Simulation summary

HSE06 (partly with r²SCAN force constants) + T-matrix and Boltzmann transport gives substitutional Y on the In site in cubic indium(III) oxide (1 × 10²⁰ cm⁻³ defects in the +2 charge state on C2 indium sites, relaxation time approximation at 300 K, excluding phonon scattering by free carriers) (remark: the same calculation in r2SCAN missed its lab check on dopants that give free carriers; the defect's scattering is probably a little low) a phonon frequency f_50 at 50% of the accumulated κ_ph of 1.4 THz and a phonon mean free path at 50% cumulative thermal conductivity of 110 nm.
rev-vdW-DF2 predicts that the surface step SiI3N(C(CH3)(NCH3))(CH3)* → Me-amd* + SiI3* on the Ni/Si-terminated NiSi(010) surface (axes b < a < c) (Me-amd: N,N'-dimethylacetamidinate) (remark: this method missed its lab check; a lower, chelated state may have been missed; the path may rise further; only an estimate, as no saddle converged; further bonds break past the saddle) has an E_TS − E_IS, with the adsorbed reactant as initial state of 0.42 eV.
harmonic transition-state theory on r²SCAN+rVV10//rev-vdW-DF2 gives *CH3I → *CH3 + *I on Ni2Al3(10-11) (Al-terminated) (remark: the same calculation in rev-vdW-DF2 missed its lab check on barriers) a log10 of the forward rate coefficient in s⁻¹ at 200 °C of 11.4, a log10 of the forward rate coefficient in s⁻¹ at 300 °C of 11.6, a log10 of the forward rate coefficient in s⁻¹ at 400 °C of 11.8, a log10 of the site-normalized backward rate constant in s⁻¹ at unit coverages, 300 °C of -11.2 and a reactive sticking coefficient at 300 °C (log10) of 0.0.
CCSD(T)//ωB97X-D3(BJ) gives the gas-phase electron-impact dissociative ionization SnF4(CO) + e⁻ → F⁺ + SnF3(CO) + 2e⁻ (remark: not checked against measurements) a 0 K thermochemical limit for the reaction of 22.14 eV.
HSE06 on r²SCAN geometries gives diamond (Fd-3m structure) in which tellurium substitutes for 0.781% of the carbon atoms (1.4×10²¹ impurities per cubic centimeter) (neutral dopants in a periodic supercell, lattice constants fixed at the undoped r2SCAN values, 3m site symmetry, without SOC) (remark: not checked against measurements; another form is close in energy, and other methods may prefer it; other states lie between the host-like edges) a theoretical change in the gap between the host-like VBM and CBM on doping of -0.101 eV and a theoretical eigenvalue gap between occupied and empty bands of the doped system on the k-mesh used of 0.944 eV.
optB88-vdW//rev-vdW-DF2 predicts that Pt(CO)2* dissociation into Pt(CO)* and CO* on Pt(111) (remark: this method puts whole depositions too far uphill) has a reaction energy with each species adsorbed separately of -0.19 eV.
rev-vdW-DF2 gives the band of the symmetric Rh-Si stretch of Si bonded to three Rh (one mode per cell) at the reacting site after the step SiH3* → SiH2* + H* (earlier: SiH4 dissociates at its bond to H) on clean Rh(111) (cell area 1.0 nm²) (remark: such values missed their lab check in r2SCAN+rVV10; two H had left the Si atom beforehand, which the equation doesn't show; the product may have lower forms) a harmonic frequency of 375 1/cm.
HSE06 ΔSCF on r²SCAN+rVV10 geometries gives an O atom (bonded to C; O-C 1.14 Å; one of 3 alike) of intact adsorbed Mo(CO)6 on beta-Si3N4 (0001) (clean surface) (surface coverage 0.67 nm⁻²) (remark: its lab check passed, but had no case like this; the surface is metastable, as it has a lower form; at best metastable, as a reacted form is lower) an O 1s core ionization energy (relative to the vacuum level of the surface with no adsorbate, calibrated using one experimental peak) of 538.93 eV.
B3LYP-D4/C-PCM predicts that the OH⁻ cleavage TS of the Zn-Se bond of the ZnSe cluster model Zn(OH)(H2O)2-SeH in aqueous solution (3 further explicit waters, etchant at 1 mol/L, hydrolysis; at this point: Zn-O forms and Zn-Se breaks) has a distance between the central Zn and the leaving Se of 3.471 Å, a modulus of the imaginary frequency ω_i of 40 1/cm, a d(Zn–O) of the forming bond of 2.128 Å and a ∠(incoming group···central atom–leaving group) of 162 °.
optB86b-vdW on r²SCAN geometries gives substitutional Be on the N site in Ta4N5 in I4/m (lowest of the nonequivalent sites, elemental-reference or zero-vacancy-energy bounds for the rich limits, equilibrium with other compounds disregarded) (remark: not checked against measurements) a dissolution energy of Be from bulk Be (Ta-rich) of 0.94 eV and a dissolution energy of Be from bulk Be (N-rich) of 2.99 eV.
PBE0-D3(BJ)/SMD//B3LYP-D4 predicts that acidic Ge–O hydrolysis (cluster: Ge(OGeH3)2(OH)-OGeH3, model for: GeO2, etchant: aq. H3O⁺) (plus 3 explicit H2O, etchant conc. 1 M, proceeding associatively) (remark: this method missed its lab check; probably too high, as the hydronium must stay beside the bond) has a ΔG(separated reactants → Ge-O cleavage TS3) at 25 °C of 45.2 kJ/mol and a relative Gibbs energy of the post-reaction complex (25 °C, separated reactants as zero) of 17.0 kJ/mol.
r²SCAN+rVV10 gives B1-phase GaN with Be occupying 16.7% and Si occupying 16.7% of cation sites (cell and ions relaxed to zero stress, single Ga32Be8Si8N48 SQS cell) an average volume per cation of 17.79 Å³.